First-principles data

[r2SCAN+rVV10] o-Hf0.5Zr0.5O2 (Pca2₁, polar), (011) growth plane, +3% biaxial strain, disorder represented by a single quasi-random Hf16Zr16O64 supercell: density = 7.969 g/cm³, effective polar phonon frequency = 274 cm-1
[optB88-vdW//rev-vdW-DF2] an adlayer of atomic Br on Si-terminated TiSi(210) (axes b < c < a), 0.97 nm² cell (remark: not checked against measurements): mean formation energy per adsorbate (9.2 per nm², against Br2(g)) = -1.53 eV, mean formation energy per adsorbate (10.3 per nm², against Br2(g)) = -1.31 eV
[HISS] m-hafnium oxide, Co_Hf center, total spin moment of 3 μB in the +2 charge state and 2 μB in the +1 charge state, with a metastable structure in the +2 charge state (remark: the same atoms are lower as another defect; the spin is unsure; the host itself traps this carrier about as well; this method missed its lab check): transition level above valence band (+2/+1) = 0.66 eV, transition level below conduction band (+2/+1) = 5.91 eV
[PBE0-D3(BJ)//ωB97X-D3(BJ)] gas-phase dissociative electron attachment e⁻ + AlCp → Al⁻ + Cp (remark: not checked against measurements): thermochemical threshold energy at 0 K = 3.47 eV